LDA predicts that a (11-20)-oriented Al2NP surface (space group R-3m, No. 166) (6.3 Å film) has a workfunction of 4.61 eV. GGA-PBE gives a (010)-oriented VPtNi surface (space group Imm2, No. 44) (3.7 Å film) a workfunction of 4.64 eV. GGA-PBE gives a slab model of the (111) surface of NbIr3 (about 9 Å thick, with Ni for the outermost Ir) a workfunction of 4.65 eV. GGA-PBE gives the (010) surface of Zr2NbN3 (space group Immm) (9.1 Å film) a workfunction of 2.48 eV. GGA-PBEsol predicts that a (100)-oriented PdNiGe2 surface (space group Pmn21, No. 31) (5.3 Å film) has a workfunction of 4.48 eV. GGA-PBEsol gives a (001)-oriented ZrPtSi surface (space group Pnma, No. 62) (3.8 Å film) a workfunction of 3.65 eV. GGA-PBE gives a (100)-oriented NbNiAl2 surface (space group I-4m2, No. 119) (3.8 Å film) a workfunction of 3.94 eV. GGA-PBE predicts that a (001) film of MnP (about 9 Å thick, with B for the outermost P) has a workfunction of 4.62 eV. GGA-PBE predicts that a slab model of the (11-20) surface of ZnSiPAs (about 8 Å thick (on the ordered crystal's own axes), with Sb for the outermost As) has a workfunction of 4.75 eV. GGA-PBEsol predicts that a (100)-oriented TiNiSi2 surface (space group Pmn21, No. 31) (5.7 Å film) has a workfunction of 4.49 eV. GGA-PBEsol predicts that a (11-20)-oriented Si5CGe4 surface (space group R3m, No. 160) (7.5 Å film) has a workfunction of 4.90 eV. GGA-PBE predicts that a (001)-oriented fcc nickel surface (8.7 Å film) has a workfunction of 4.93 eV. When the (001) surface of Ni (Fm-3m) is measured, the work function is 5.22 eV ((001) face). r²SCAN gives a (100)-oriented ordered Ta0.5Nb0.5Se4 surface (space group P422, No. 89) (11.8 Å film) a workfunction of 5.43 eV. r²SCAN gives a (11-20)-oriented Ru2N surface (space group R-3m, No. 166) (4.1 Å film) a workfunction of 5.22 eV. GGA-PBE gives the (110) surface of IrCo2Ni (space group Pmmm) (4.2 Å film) (remark: not the ground state) a workfunction of 5.08 eV. GGA-PBEsol gives a (11-20)-oriented ordered Ta0.5Nb0.5C surface (space group P-6m2, No. 187) (7.4 Å film) a workfunction of 4.15 eV.